Simulation summary

Crystal & Space group & Functional & Calculated band gap [eV] \\
\hline
C$_{3}$N & Cmmm & HSE12s & 0.00 \\